clean TiN(100) surface, reaction [C4H9S]* + InCp → C5H5* + [C4H9S]In (InCp = (cyclopentadienyl)indium) at a full inhibitor layer of butanethiol (bound by BuSH → C4H9S* + ½ H2; 5.6 per nm²), 1.78 nm² surface unit cell, gas-phase pressure of 10 Pa | transition-state theory on optB88-vdW//r2SCAN+rVV10 (remark: not checked against measurements; from a constrained structure, not a true saddle; the final products' energy is unknown; the reference layer relaxed to a lower form; with estimated vibrations) | log10 of net reaction events per site per second at 150 °C, disregarding competing reactions: -40.6 | log10 of net reaction events per site per second at 250 °C, disregarding competing reactions: -32.7 | log10 of net reaction events per site per second at 350 °C, disregarding competing reactions: -27.4
a-HfO2 with a surface OH coverage of 6.7 per nm², reaction O-H* + Hf(OiPr)4 → O-Hf(OiPr)3* + iPrOH (Hf(OiPr)4 = tetraisopropoxohafnium) at a full inhibitor layer of bis(dimethylamino)dimethylsilane (bound by SiMe2(NMe2)2 + H* → SiC4H12N* + C2H7N; 1.7 per nm²), less one molecule per cell,, 1.19 nm² surface unit cell, gas-phase pressure of 10 Pa | transition-state theory on optB88-vdW//r2SCAN+rVV10 (remark: not checked against measurements; crowded by its periodic images; one patch of a glass that a learned potential made; with estimated vibrations) | Arrhenius activation energy of the surface reaction starting from the adsorbed state at 250 °C: 0.32 eV | decadic logarithm of the rate coefficient in s⁻¹ for reaction out of the adsorbed state at 250 °C: 10.0
clean W(110), reaction [C4H9S]* + HfCp2Me2 → Me* + [C4H9S]Hf(C5H5)2Me (HfCp2Me2 = bis(cyclopentadienyl)dimethylhafnium) at a full inhibitor layer of butanethiol (bound by BuSH → C4H9S* + ½ H2; 6.1 per nm²), 1.48 nm² surface unit cell, gas-phase pressure of 10 Pa | transition-state theory on rev-vdW-DF2//r2SCAN+rVV10 (remark: not checked against measurements; from a constrained structure, not a true saddle; the final products' energy is unknown; with estimated vibrations) | log10 of net reaction events per site per second at 150 °C, disregarding competing reactions: -102.1 | log10 of net reaction events per site per second at 250 °C, disregarding competing reactions: -83.4 | log10 of net reaction events per site per second at 350 °C, disregarding competing reactions: -70.6
amorphous SiO2 with 4.1 OH per nm², carrying the product of O-H* + Mo(PhEt)2 → O-Mo(PhEt)(PhEt·H)*, reaction Mo(PhEt)(PhEt·H)* + H2 → MoH(PhEt)(PhEt·H)* + H* (with that H on an atom that held the fragment, and then MoC16H22 leaves to the gas), 1.45 nm² cell, gas at 10 Pa | transition-state theory on rev-vdW-DF2//r2SCAN+rVV10 (remark: not checked against measurements; a lower path may exist; an approximate top, which may be no true saddle; one patch of a glass that a learned potential made; the precursor's own reaction is doubtful; the saddle covers only part of the step; the slab has a lower form) | Arrhenius activation energy of the surface reaction starting from the adsorbed state at 250 °C: 0.96 eV | decadic logarithm of the rate coefficient in s⁻¹ for reaction out of the adsorbed state at 250 °C: 1.8 | log10 of the backward rate constant (s⁻¹) at 250 °C: 5.0 | log10 of the fraction of impinging molecules that react at 250 °C: -11.1
clean Ru(0001), reaction [C3H4F3S]* + Ru(EtCp)2 → EtCp* + [C3H4F3S]Ru(EtCp) (Ru(EtCp)2 = bis(ethylcyclopentadienyl)ruthenium) at a full inhibitor layer of CF3C2H4SH (bound by CF3C2H4SH → C3H4SF3* + ½ H2; 5.7 per nm²), 1.57 nm² supercell | optB88-vdW//r2SCAN+rVV10 (remark: not checked against measurements; an inhibitor lifts off the surface, over an unknown barrier; includes a rearrangement of the surface; its electronic state is in doubt; the top may be a constrained point on the way into the layer) | transition-state energy relative to the separated reactants: 6.66 eV